[transition-state theory on HSE06-D3(BJ)//r²SCAN+rVV10] a-SiO2 (4.1 OH/nm²), reaction O-H* + Si2Cl6 → O-Si(SiCl3)Cl2* + HCl, A = 1.45 nm², P = 10 Pa (remark: r2SCAN+rVV10 missed its lab check on sticking probabilities; one patch of a glass that a learned potential made; the saddle may be that of another motion; the slab has a lower form): log10 of net reaction events per site per second at 150 °C, disregarding competing reactions = -1.8, log10 of net reaction events per site per second at 250 °C, disregarding competing reactions = -1.8, log10 of net reaction events per site per second at 350 °C, disregarding competing reactions = -1.8, log10 of net reaction events per site per second at 450 °C, disregarding competing reactions = -1.7